Simulation summary

Compound	Symmetry	System	Functional	Remark	Dopant segregation energy at the site closest to the fault plane, taken from the side of the polar fault with the lower dopant energy, negative values meaning segregation is favored [eV]	Minimum segregation energy over sites near the planar fault, for the side of the polar fault on which the defect has the lower energy, negative if bound to the fault [eV]
AlN	F-43m	Ge_Al at the ISF on the (111) plane, charge +1	HSE06 on r²SCAN geometries (VASP)	not checked against measurements; uncertain by about 0.02 eV from the potential step across the fault	0.302	0.083